Crystal; Space group; System; Theory; Nearest-neighbour Br–Al distance, charge state +2 [Å]; Bromine displacement from the lattice site in the +2 charge state [Å]; Nearest-neighbour Br–Al distance, charge state 0 [Å]; Bromine displacement from the lattice site in the 0 charge state [Å]
tetragonal Al2SbAs; P-4m2; bromine-for-antimony substitution, ordered phase of the alloy; HSE06 hybrid DFT; 2.75; 0.05; 2.46; 0.96